Simulation summary

* SiP [P-3m1]: r2SCAN+rVV10 K/G 1.51, longitudinal acoustic velocity 5.66 km s⁻¹, transverse elastic wave velocity v_t 3.36 km s⁻¹, average elastic wave velocity v_m 3.72 km s⁻¹, θ_Debye 403 K, κ_ph,min 0.91 W m-1 K-1